Calculated properties

r²SCAN predicts that perovskite LiNiH$_{3}$ has a T$_{c}$ (μ* = 0.10) of 0.00 K and a T$_{c}$ (μ* = 0.16) of 0.00 K.

r²SCAN+U gives manganese dihydrogen pyrophosphate [C2/c] a H–O nearest-neighbor distance of 1.01 Å, a P–O nearest-neighbor distance of 1.48 Å and a Mn–O nearest-neighbor distance of 2.07 Å.

r²SCAN + spin-orbit coupling predicts that positive charge carriers (holes) in FeSn$_{2}$(CN)$_{6}$ [P$\bar{3}$] has a maximum power factor divided by relaxation time at 300 K of 14 ×10¹⁰ W/(m K² s), a maximum power factor divided by relaxation time at 600 K of 25 ×10¹⁰ W/(m K² s) and a maximum power factor divided by relaxation time at 900 K of 28 ×10¹⁰ W/(m K² s).

r²SCAN + spin-orbit coupling gives positive charge carriers (holes) in Ag$_{2}$Zn$_{3}$F$_{8}$ [C2/m] (remark: The holes are so heavy that they may hop rather than move in bands, which the calculation assumes) an absolute Seebeck coefficient S(T = 600 K) at doping level N = 1e+18 cm⁻³ of 830 uV/K, an absolute Seebeck coefficient S(T = 600 K) at doping level N = 1e+19 cm⁻³ of 631 uV/K, an absolute Seebeck coefficient S(T = 600 K) at doping level N = 1e+20 cm⁻³ of 433 uV/K and an absolute Seebeck coefficient S(T = 600 K) at doping level N = 1e+21 cm⁻³ of 233 uV/K.

r²SCAN gives AgCrZrS$_{4}$ [Imma] a u$_{rms}$(Ag) along a at 298 K of 0.126 Å, a root-mean-square displacement of silver atoms along b at 298 K of 0.116 Å, a root-mean-square displacement of silver along the c axis at 298 K of 0.130 Å, a u$_{rms}$(Cr) along a at 298 K of 0.084 Å, a root-mean-square displacement of chromium atoms along b at 298 K of 0.089 Å and a root-mean-square displacement of chromium along the c axis at 298 K of 0.089 Å.

r²SCAN+rVV10 gives Ba$_{2}$GeSe$_{4}$ [Ama2] (at T = 600 K) a phonon thermal conductivity of 0.33 W/(m·K), a phonon thermal conductivity of the isotopically pure crystal of 0.34 W/(m·K), a κ$_{L}$ at 100 nm grain size of 0.32 W/(m·K), a phonon thermal diffusivity D$_{ph}$ of 0.26 mm²/s, an isochoric heat capacity Cv of 1.28 MJ/(m³ K) and a heat-capacity-weighted anharmonic linewidth (% of frequency) of 7.5.

r²SCAN+U predicts that MnSc$_{2}$TiO$_{6}$ [R3] has a calculated E$_{g}$ (nonpolar reference) of 2.22 eV.

r²SCAN gives Rh$_{2}$TeO$_{6}$ [P4$_{2}$/mnm] an E above hull of 4 meV atom⁻¹, an atomisation energy per atom of 4.34 eV per atom, a ρ of 7.27 g/cm3 and a formation energy with SOC of -0.982 eV per atom.

r²SCAN gives Mg$_{2}$GaO$_{2}$(BO$_{3}$) [Pbam] a hole Fröhlich polaron binding energy of 538 meV and a binding energy E$_{b}$ of the Frohlich electron polaron of 144 meV.

r²SCAN+U gives NiTeO$_{4}$ [Imma] a Ni root mean square displacement (1D RMSD) at 0 K of 0.040 Å, a Te root mean square displacement (1D RMSD) at 0 K of 0.030 Å and an O root mean square displacement (1D RMSD) at 0 K of 0.053 Å.

r²SCAN+U and HSE06 gives MnSe2O5 [C2/c] an ion-clamped dielectric constant of 3.47, a vibrational part of the static dielectric constant of 6.55, a refractive index of 1.86, a refractive index anisotropy (Δn) of 0.250, a normal-incidence reflectance below the band gap of 0.091 and an electronic polarizability α$_{e}$ of 12.3 Å³ per formula unit.

r²SCAN gives magnesium selenate [Cmcm] (at T = 600 K) a phonon thermal conductivity of 4.2 W/(m·K), a phonon thermal conductivity of the isotopically pure crystal of 4.3 W/(m·K), a κ$_{L}$ at 100 nm grain size of 3.6 W/(m·K), a phonon thermal diffusivity D$_{ph}$ of 1.4 mm²/s, an isochoric heat capacity Cv of 3.07 MJ/(m³ K) and a heat-capacity-weighted anharmonic linewidth (% of frequency) of 3.9.